Mo/TiN/Mo trilayer of bcc Mo(110) and approximately 15 Å of TiN quenched from the melt, most stable of 3 small samples, stacking sequence given bottom to top, close-packed rows aligned
functional: r2SCAN + Landauer transport
remark: this method missed its lab check on sharp joins of pure metals; a learned potential made the glass
RA product: 5.08 fΩ m²
electron reflection coefficient R (mean): 85.5 %
area-normalised Landauer conductance, G/A: 0.1681 ×10¹⁵ S/m²

gas-phase electron-impact dissociative ionization CF2CFCF2 + e⁻ → F⁺ + CF2CFCF + 2e⁻, parent molecule: pentafluoroallyl radical
functional: ωB97M-V//ωB97X-D3(BJ)
remark: not checked against measurements
E_th (thermochemical, 0 K): 21.76 eV

α-Al2O3 (R-3c), Si on Al's site next to a vacancy of Al, charge 0, spin 1, about C1 symmetry, nucleus: Al with 6 O at 1.82 to 1.99 Å, 1.94 Å from the atom with the most spin
functional: r2SCAN on HSE06 geometries
remark: the isotropic part lacks core polarization
²⁷Al isotropic hyperfine coupling constant: -9.94 MHz
b(²⁷Al) = (A_∥ − A_iso)/2: 0.49 MHz

hydroxylated m-HfO2(001) surface at a bridging OH coverage of 7.6 nm⁻², loss peak (mostly the bend of OH bonded to two Hf) in the infrared difference spectrum (after less before, reacting groups only, field normal to the surface, 20 cm-1 line width) of the step O-H* + SiMe3(NMe2) → O-SiMe3* + HNMe2, cell area 1.1 nm²
functional: r2SCAN+rVV10
remark: not checked against measurements; the product may have lower forms
IR intensity loss per cell (equivalent single line of the same peak height): 1.4 km/mol

conversion of surface-bound cyclo[CH(O)CHCHCHCHCH] to cyclo[CCHCH(O)CHCHCH] by O adatoms, with OH* as co-product, on Ru(0001)
functional: harmonic transition-state theory on r2SCAN+rVV10//rev-vdW-DF2
remark: the same calculation in rev-vdW-DF2 missed its lab check on barriers
base-10 logarithm of the per-site forward rate constant in s⁻¹ at 200 °C and unit coverages: -5.4
base-10 logarithm of the per-site forward rate constant in s⁻¹ at 300 °C and unit coverages: -2.2
base-10 logarithm of the per-site forward rate constant in s⁻¹ at 400 °C and unit coverages: 0.1
log10 of the reverse rate constant in s⁻¹ at 300 °C, per site at unit coverages: 6.5

intermetallic CaCu5 (P6/mmm), (0001) surface orientation, in-plane transport direction orthogonal to [11-20], no grain boundaries, purely diffuse surface scattering
functional: r2SCAN + a Boltzmann size-effect model
remark: not checked against measurements; its bulk resistivity comes from a calculation that missed its lab check
thin-film resistivity at 295 K and 5 nm thickness: 14.6 μΩ-cm
thin-film resistivity at 295 K and 10 nm thickness: 11.3 μΩ-cm
thin-film resistivity at 295 K and 20 nm thickness: 9.34 μΩ-cm

gaseous GeF(NH2)⁻, doublet, anion of: amidofluorogermanium
functional: ωB97X-D3(BJ)
zero-point vibrational energy (ZPVE): 0.706 eV
harmonic wavenumber of the lowest-frequency vibration: 136 cm-1
highest harmonic frequency ω_max: 3572 cm-1

clean C54-TiSi2(001), reaction HfCl4 → HfCl3* + Cl* at a full inhibitor layer of acetylacetone (enol) (bound by Hacac → C5H7O2* + H*; 2.6 per nm²), less one molecule per cell,, 1.57 nm² supercell
functional: optB88-vdW//r2SCAN+rVV10
remark: not checked against measurements; from a constrained structure, not a true saddle; the slab has a lower form
transition-state level, with the zero of energy at the separated reactants: -2.61 eV
E_a from the adsorbed state: 0.32 eV
ΔE_TS, inhibited minus uninhibited surface, each at its best site: 0.61 eV

amorphous SiN:H containing 20 at.% hydrogen (modeled as Si44N62H26), one Ne atom, diffusion bottleneck in one simulation cell, ring of 6 Si + 6 N, center 1.66 Å from the nearest unperturbed host atom, closest contact d(Ne–H) = 1.96 Å
functional: r2SCAN on r2SCAN+rVV10 geometries
remark: not checked against measurements; the glass is a bond-switching model
activation energy for permeation, from the gas phase to the top of the easiest path through the glass: 1.86 eV
diffusion barrier (highest point on the lowest-barrier path through the glass, relative to the lowest-energy site): 1.76 eV

molybdenum interstitial in amorphous GeO2, ε_F = E_g/2, referenced to the VBM
functional: r²SCAN
remark: not checked against measurements; a learned potential made the glass; a higher charge may be more stable
lowest-energy charge state: 1 e

wurtzite AlN with Sc on 16.7% of the cation sites, with the dopants filling adjacent basal planes in turn, stress-free, Al40Sc8N48 cell, uniform polarization reversal through the layered hexagonal structure
functional: r²SCAN
half of the polarisation reversal 2P_s along the c-axis: 126.9 μC/cm2

fluorinated bixbyite Y2O3(111), with 3.1 F per nm², reaction YCl* + F* + SiCl4(g) → YCl2* + SiFCl3(g) at a top Y atom (originally bonded to 3 O and 3 F), 1.94 nm² cell
functional: RPBE//r2SCAN+rVV10
remark: not checked against measurements; a state may be metastable
reaction energy ΔE for taking up the ligand: -0.22 eV

BCl3_ads on iridium (111)
functional: rev-vdW-DF2
remark: this method missed its lab check on binding energies
ΔG of adsorption at 200 °C and a pressure of 10 Pa, harmonic adsorbate model: 0.00 eV
ΔG of adsorption at 300 °C and a pressure of 10 Pa, harmonic adsorbate model: 0.25 eV
ΔG of adsorption at 400 °C and a pressure of 10 Pa, harmonic adsorbate model: 0.50 eV

Cl-covered Si(001)-2×1, strained by +3.0% in its plane, reaction SiH4(g) + Cl* → H* + SiH3Cl(g) (exchange with a surface group; the two bonds swap partners) at a surface Si atom, 2.51 nm² cell
functional: transition-state theory on RPBE//r2SCAN+rVV10
remark: not checked against measurements
log10 of the number of barrier crossings per second per free site from the gas at 1 Torr, 400 °C: -12.7
log10 of the number of barrier crossings per second per free site from the gas at 1 Torr, 600 °C: -9.0
log10 of the number of barrier crossings per second per free site from the gas at 1 Torr, 800 °C: -6.7
log10 of the number of barrier crossings per second per free site from the gas at 1 Torr, 1000 °C: -5.0

In–N bond cleavage by aqueous HCl in [In(OH)3–NH2]⁻ (a cluster model of InN in alkaline solution), via initial addition of the incoming ligand to the metal, 1 M etchant as a preformed complex, 3 added explicit waters
functional: r2SCAN-D4/SMD//B3LYP-D4
remark: this method missed its lab check; the metal has fewer neighbors than in many solids, so may react far more easily than its film; the metal may hold too few waters; ωB97M-V's barriers on metals are below measured ones
activation free energy at 25 °C (largest rise from the reactants or any earlier minimum): 38.6 kJ/mol
common logarithm of the transition-state theory (TST) rate per bond per second with 1 molar pre-associated etchant at 25 °C: 6.0

transformation of H2O plus SiHCl(SiH3)2 into HCl plus SiH(OH)(SiH3)2 under aqueous conditions, 1 M undissociated species in pure water, implicit solvent only
functional: PBE0-D3(BJ)/SMD//B3LYP-D4
remark: checked against only a few measurements
change in Gibbs energy on reaction at 25 °C: 21.3 kJ/mol